Task: estimate the HSE06 hybrid DFT result for rhombohedral UPa3Li3Se8 [R-3m, rhombohedral].
Answer: calculated bandgap energy 0.0 eV